trigonal CoNiCu in #156
functional: MACE-MPA-0 (machine-learned potential)
atomic volume: 11 Å3/atom

hexagonal niobium diboride, biaxial ε∥ = +0.8%, (10-10) plane
functional: hybrid DFT (HSE06)
atomic volume: 9 Å3/atom

tetragonal YMnRuSi2 in #119
functional: DFT (r2SCAN)
atomic volume: 16 Å3/atom

CoGa2 in P4/mmm, -2% biaxial strain in the (110) plane
functional: MACE-MPA-0 (machine-learned potential)
atomic volume: 14 Å3/atom

monoclinic NaCu3O2 in #3
functional: MACE-MPA-0 (machine-learned potential)
atomic volume: 15 Å3/atom

NaO2Cl in C2/c, -0.5% uniaxial strain along [001]
functional: DFT-LDA
atomic volume: 14 Å3/atom

NiZnAl4 in I41/amd
functional: DFT-LDA
atomic volume: 16 Å3/atom

monoclinic Sr4ZnCdBi4 in #8, biaxial ε∥ = +2.4%, (001) plane
functional: MACE-MPA-0 (machine-learned potential)
atomic volume: 35 Å3/atom